DFT results

W$_2$Ir$_9$Ni (P4/mmm, #123) | GGA-PBEsol | DOS near E$_F$ (about ±0.4 eV) 0.760 states/eV per atom
Ni$_2$AuIn$_2$ (P4/mbm, #127) | r²SCAN | DOS near E$_F$ (about ±0.4 eV) 0.490 states/eV per atom
Ba$_2$SrZn (P4/mmm, #123) | LDA | DOS near E$_F$ (about ±0.4 eV) 0.949 states/eV per atom
LaAg$_4$In$_8$ (C2/m, #12) | GGA-PBEsol | DOS near E$_F$ (about ±0.4 eV) 0.372 states/eV per atom | Hill shear modulus 20.55 GPa | VRH-averaged elastic modulus E 56.08 GPa | Voigt-Reuss-Hill Poisson ratio ν$_{VRH}$ 0.365
Y$_4$Nb$_2$Ir$_8$GaSi$_5$ (Cmm2, #35), far pair | vdW-DF-cx | DOS near E$_F$ (about ±0.4 eV) 0.564 states/eV per atom
Nb2Pt9Al (P4/mmm), Au substituting for Pt (site 3 of 4), 1 in 18 | r²SCAN | DOS near E$_F$ (about ±0.4 eV) 0.743 states/eV per atom
Hf$_3$Si$_2$ (P4/mbm, #127), substitutional zinc on the silicon site (Zn$_{Si}$), 1 in 12 | HISS | DOS near E$_F$ (about ±0.4 eV) 0.493 states/eV per atom
Rh$_3$In$_4$ (R-3m, #166) | r²SCAN | DOS near E$_F$ (about ±0.4 eV) 0.456 states/eV per atom
ordered Ba$_{0.75}$Sr$_{0.25}$Au (Im-3m, #229), neutral barium monovacancy (V$_{Ba}$), 32-atom cell | OFR2 | DOS near E$_F$ (about ±0.4 eV) 0.719 states/eV per atom
ZrTa2Ir9 (P4/mmm), neutral Ir-on-Ta antisite, 24-atom cell | HSE06 | DOS near E$_F$ (about ±0.4 eV) 0.455 states/eV per atom
Y$_3$Ni$_8$Ag (Cm, #8), neutral yttrium antisite on the nickel site (Y$_{Ni}$) (site 2 of 4), 36-atom cell | HSEsol | DOS near E$_F$ (about ±0.4 eV) 0.447 states/eV per atom
Ta$_2$WMoS$_8$ (P-6m2, #187), substitutional antimony on the sulfur site (Sb$_{S}$) (site 2 of 4), 3.12% Sb | HSE06+D3(BJ) | DOS near E$_F$ (about ±0.4 eV) 0.319 states/eV per atom